hydroxylated (-111) surface of monoclinic HfO<sub>2</sub> with 2.3 terminal and 2.3 bridging OH groups per nm², surface Hf atom (bonded to 6 O, and to O of the adsorbate; 2.0 Å below the adsorbate-free surface's top heavy atom) beside reacted SiMe3(OMe) (split into C3H9Si (on O) and CH3O (on Hf)), coverage 0.76 per nm² / PBEsol ΔSCF on r2SCAN+rVV10 geometries (remark: its lab check passed, but had no case like this; its calibration, in a metal, may not carry over; other products may be lower; less sure for a transition metal in a compound) / Hf 4f7/2 BE (vs. E<sub>vac</sub> of the adsorbate-free surface, one-point calibration to experiment) 20.81 eV